First-principles data

PBEsol on HSE06 geometries gives Ru on In's site in bixbyite In2O3 (Ia-3) (charge +1, spin 1, on the In site with 6 O at a mean 2.18 Å, about Ci symmetry, nucleus: In with 6 O at 2.12 to 2.29 Å, 3.34 Å from the atom with the most spin, mean of 2 alike) (remark: the isotropic part lacks core polarization) an isotropic part of the ¹¹⁵In hyperfine interaction of 110 MHz and an axial component of the ¹¹⁵In hyperfine tensor, (A∥ − a<sub>iso</sub>)/2 of 3.81 MHz.
r²SCAN on HSE06 geometries predicts that sodium substituting for indium in ZB InP (charge -1, spin 1/2, about C3v symmetry, nucleus: In with 4 P at 2.50 to 2.58 Å, 5.17 Å from the atom with the most spin, mean of 6 alike) (remark: the isotropic part lacks core polarization; in a test radical the isotropic part was over 25% off the all-electron value) has an isotropic part of the ¹¹⁵In hyperfine interaction of -8.04 MHz and an axial component of the ¹¹⁵In hyperfine tensor, (A∥ − a<sub>iso</sub>)/2 of -0.27 MHz.